Simulation summary

- B_C–H complex near the SiO2/4H-SiC(11-20) interface, 2.2 Å into the 4H-SiC from interface 1: HSE06 hybrid DFT (remark: one site in one model; a metastable level; this method missed its lab check) (+1/0) charge transition level above the VBM of 4H-SiC 0.27 eV